Calculated properties

Task: estimate the PBEsol on HSE06 geometries result for a fluorine dopant on an oxygen site next to an yttrium dopant on a zirconium site in m-ZrO₂ (charge +1, spin 1/2, on the O site with 3 Zr at a mean 2.09 Å, about C1 symmetry, nucleus: Zr with 7 O at 2.05 to 2.28 Å, 2.18 Å from the atom with the most spin) (remark: the isotropic part is numerically unsure by about 3 MHz; the isotropic part lacks core polarization).
Answer: isotropic ⁹¹Zr HFCC 7.37 MHz

Task: estimate the PBEsol on HSE06 geometries result for a gallium dopant on a hafnium site next to a lanthanum dopant on a hafnium site in ordered Hf₀.₅Zr₀.₅O₂ (Pc, #7) (polar orthorhombic phase, Hf and Zr in alternate (001) planes, charge -1, spin 1/2, about C1 symmetry, nucleus: Zr with 7 O at 2.05 to 2.24 Å, 2.24 Å from the atom with the most spin) (remark: this charge is never the stable one; the isotropic part is numerically unsure by about 3 MHz; the isotropic part lacks core polarization).
Answer: isotropic ⁹¹Zr HFCC 10.2 MHz